Calculated properties

We ran rev-vdW-DF2 on the bond-breaking step MoO₂Cl₂* → MoOCl₂* + O* on zinc-precovered molybdenum (110), 14.3 Zn nm⁻² (1.12 nm² surface supercell) (remark: this method missed its lab check on clean surfaces' barriers) and found that its activation barrier from the adsorbed reactant is 1.32 eV, its energy of the transition state relative to the gas-phase reactant is 0.05 eV and its energy of the transition state less that on the clean surface, both relative to the gas is 4.75 eV. We ran RPBE//rev-vdW-DF2 on the elementary step SiHF₂* → SiF₂* + H* on the Si-terminated (011) surface of IrSi (axes b < a < c) (remark: the barrier may be far too high, as the path may not begin at the reactant's lowest pose) and found that its activation barrier from the adsorbed reactant is 0.47 eV. We ran RPBE//rev-vdW-DF2 on the reaction MoH2Cp2* → MoH2(cyclo[CCHCHCHCH])(Cp)* + H* on Si-terminated tetragonal MoSi2(112) (remark: the surface itself rearranges; the barrier may be too low, as DFT didn't follow the whole path; a much lower path may exist) and found that its activation barrier from the adsorbed reactant is 1.61 eV and its energy of the transition state relative to the gas-phase reactant is 1.51 eV. When the reaction CH3NCH2O* → CH3NCHO* + H* on Cu(111) is calculated with r2SCAN+rVV10//rev-vdW-DF2 (remark: the same calculation in rev-vdW-DF2 missed its lab check), the activation barrier from the adsorbed reactant is 0.72 eV.